- CuInSeS in #1, ordered, space group P1, 58% unlike pairs: r2SCAN+SOC (remark: doubtful: it includes the strain energy of another functional's geometry) relative energy vs. Cc ordering 33.15 meV atom⁻¹
- Cu2SiS3 in #8: r2SCAN meta-GGA relative energy vs. Cc ordering 130.5 meV atom⁻¹